DFT results

| crystal | symmetry | functional | compression modulus [GPa] |
|---|---|---|---|
| MnBaF₄ | Cmc2₁ | rVV10 | 55 |